Task: estimate the DFT-PBEsol result for ordered Mg$_{0.5}$Zn$_{0.5}$O(11$\bar{2}$0) [P3m1] (4.9 Å film).
Answer: average nearest-neighbor distance 1.904 Å, vertical distance between the film's topmost and bottommost nuclei 3.298 Å and closest atom–atom distance 1.863 Å

Task: estimate the DFT-PBE result for ordered W$_{0.5}$Mo$_{0.5}$C(10$\bar{1}$0) [P$\bar{3}$m1] (10.1 Å film).
Answer: average nearest-neighbor distance 2.155 Å, vertical distance between the film's topmost and bottommost nuclei 8.763 Å and closest atom–atom distance 2.099 Å